Calculated properties

Ca-Mg-Y compound Ca5Mg4Y (P4/mmm), (101) surface plane, film thickness 11.4 Å; DFT-PBEsol; electron work function 3.06 eV
Sr-Mg-Ag compound SrMg2Ag4 (I4/mmm), (100) surface plane, film thickness 3.6 Å; HISS; electron work function 4.20 eV
calcium platinum silicide Ca3Pt4Si2 (C2/m), (010) surface plane, film thickness 8.5 Å; optB88-vdW; electron work function 3.87 eV
Ba-Cu-Zn compound Ba2Cu4Zn5 (C2/m), (001) surface plane, film thickness 12.4 Å; DFT-PBEsol; electron work function 3.18 eV